[r²SCAN+rVV10] CaHf4C3Bi2 (P-3m1) (remark: the magnetic order is undecided): site magnetic moment (max.) = 0.39 μB, J_s = 0.06 T, magnitude of the spin polarisation of the Fermi-level density of states = 15 %, energy of the lowest non-ferromagnetic order relative to the ferromagnetic state = 1.5 meV per magnetic atom
[DFT (r2SCAN)] Rb3W2Co4As6 (I4/mmm) (remark: the magnetic order is undecided): site magnetic moment (max.) = 0.58 μB, J_s = 0.00 T, magnitude of the spin polarisation of the Fermi-level density of states = 0.0 %, energy of the lowest non-ferromagnetic order relative to the ferromagnetic state = -3.6 meV per magnetic atom